Computed values

When CuRu₅MoW [Amm2] is calculated with r2SCAN, the crystal density is 12.78 g/cm³, the nearest-neighbor distance averaged over all atoms is 2.654 Å, the a-axis lattice constant is 4.317 Å, the b is 5.460 Å, the unit-cell edge length c is 9.355 Å and the average of the 12 shortest interatomic distances from the Cu site is 2.683 Å. We ran r2SCAN on Na₆H₄IBr [C2/m] and found that its average of the 6 shortest interatomic distances from the Na site is 2.725 Å. We ran PBEsol on KO2F2 [C2/m] and found that its N(E) within ~0.2 eV of EF is 0.638 states/eV per atom. We ran r2SCAN on Al₅BN₆ [P31m] (+3% uniaxial strain along [0001]) (remark: without LO-TO splitting) and found that its maximum zone-center phonon frequency (no LO-TO splitting) is 806 cm⁻¹. When HfScN₂ [P6₃/mmc] is calculated with HISS, the lowest Γ-point phonon frequency excluding acoustic modes (imaginary reported as negative) is 80.89 cm⁻¹. We ran r2SCAN+SOC on AgNaF₆ [R3̄] and found that its average volume per atom is 13.9 Å3/atom. We ran r2SCAN+SOC on AgRh₂Ti₃ [P4/mmm] and found that its net magnetic moment μ is 0.33 μ_B/atom. We ran HSE06 on InB₃P₂Sb₂ [P3m1] and found that its N(E) within ~0.2 eV of EF is 0.069 states/eV per atom. We ran PBEsol on CrTa [Pm3̄m] and found that its N(E) within ~0.2 eV of EF is 0.954 states/eV per atom, its average electron speed at the Fermi level is 5.004 10⁵ m/s, its G_VRH is 67.12 GPa, its modulus of elasticity (Hill average) is 184.1 GPa, its elastic stiffness coefficient c11 is 390.5 GPa and its elastic stiffness coefficient c12 is 162.0 GPa. We ran G0W0+BSE on aluminum vanadate (AlVO₄) [F4̄3m] (at 1.5 GPa) and found that its Eb (lowest direct exciton) is 2.833 eV, its spectral position of the lowest-energy bright exciton is 4.284 eV and its refractive index at 589 nm including excitonic effects is 1.599. When ordered Cd₀.₄Hg₀.₆S₀.₂Se₀.₈ [R3m] is calculated with MACE-MPA-0 (machine-learned potential) (remark: without LO-TO splitting), the maximum zone-center phonon frequency (no LO-TO splitting) is 228 cm⁻¹. When GaKRbF₅ [Pmmm] is calculated with AM05 (remark: doubtful: it includes the strain energy of another functional's geometry), the formation energy is -2.72 eV atom⁻¹. When Ga2TeS [P63mc] (at 3 GPa) is calculated with rVV10 (remark: without LO-TO splitting), the maximum zone-center phonon frequency (no LO-TO splitting) is 305 cm⁻¹. We ran vdW-DF3-opt1 on TlSrClBr₂ [P2₁/m] and found that its electron band mass is 0.75 m₀. We ran LDA on AuNb₃ [P4/mmm] and found that its N(E) within ~0.2 eV of EF is 0.940 states/eV per atom and its average electron speed at the Fermi level is 3.667 10⁵ m/s. When Ti₂Nb₂CN₃ [Pm] (on the lattice of Nb2W2CN3) is calculated with optB88-vdW, the net magnetic moment μ is 0.08 μ_B/atom. When Au2WS4 [I-42m] is calculated with r2SCAN+rVV10, the formation energy is -0.29 eV atom⁻¹. When InY₂La [Pmm2] is calculated with MS-PBEl, the N(E) within ~0.2 eV of EF is 1.349 states/eV per atom and the average electron speed at the Fermi level is 2.392 10⁵ m/s. When Zn₄ScBa [Pmmm] is calculated with r2SCAN, the average volume per atom is 21.7 Å3/atom. When Na2GaAlO4 [I-4] is calculated with WC (remark: doubtful), the mh* (harmonic average over directions) is 2.857 m₀. When Ga₂CuS₃Br [Cm] is calculated with DD-PBE0, the calculated energy band gap is 2.27 eV. We ran PBEsol on ZnCu₂Sc₃ [P4/mmm] (+0.5% uniaxial strain along [110]) and found that its N(E) within ~0.2 eV of EF is 0.749 states/eV per atom, its ΔE vs. the undeformed cell is 0.242 meV atom⁻¹ and its applied uniaxial stress (σ > 0 for tension) is 0.588 GPa. We ran TASK on Sr4PbTe3Se2 [Cm] (remark: doubtful) and found that its electron band mass is 0.21 m₀. We ran PBEsol on Zr4PbGe [Imma] (remark: without LO-TO splitting) and found that its maximum zone-center phonon frequency (no LO-TO splitting) is 246 cm⁻¹.